{"compound": "a-GaZnO (Ga:Zn = 1:5)", "system": "Zn atom (bonded to 4 O; 3.03 Å from the defect) at interstitial H (charge -1; as a hydroxyl; nearest metals Zn at 2.4 Å, Zn at 2.5 Å, Zn at 2.6 Å, Zn at 2.6 Å and Zn at 2.8 Å)", "method": "HSE06 on r2SCAN geometries", "remark": "such values missed their lab check; a learned potential made the glass; it may ionize in a larger cell; metals trap two of the electrons, and in HSE06 such forms are almost never as stable as charge +1; includes a lasting rearrangement of the glass; the sign means little, as η is near 1", "quadrupole coupling C_Q of ⁶⁷Zn [MHz]": 19.4}
{"compound": "a-InZnO (In:Zn = 1:5)", "system": "Zn atom (bonded to 4 O; 3.94 Å from the defect) at an O vacancy holding two H (charge +2; as one H on metal and a hydroxyl; the missing O was bonded to 4 Zn; nearest metals Zn at 1.9 Å, Zn at 2.0 Å, Zn at 2.2 Å, Zn at 2.4 Å and Zn at 2.7 Å)", "method": "r2SCAN meta-GGA", "remark": "such values missed their lab check; a learned potential made the glass; the sign means little, as η is near 1", "quadrupole coupling C_Q of ⁶⁷Zn [MHz]": 20.1, "field-gradient asymmetry η": 0.94}
{"compound": "a-InZnO (In:Zn = 1:2)", "system": "Zn atom (with a share of the trapped electrons; neighbours O at 1.94, 2.03 and 2.03 Å; nearest metal Zn at 2.47 Å; 1.72 Å from the defect) at an O vacancy (charge 0; the missing O was bonded to 5 Zn; nearest metals Zn at 1.7 Å, Zn at 1.8 Å, Zn at 2.0 Å, Zn at 2.1 Å and Zn at 2.5 Å)", "method": "r2SCAN meta-GGA", "remark": "such values missed their lab check; a learned potential made the glass; it may ionize in a larger cell", "quadrupole coupling C_Q of ⁶⁷Zn [MHz]": -12.5, "field-gradient asymmetry η": 0.56}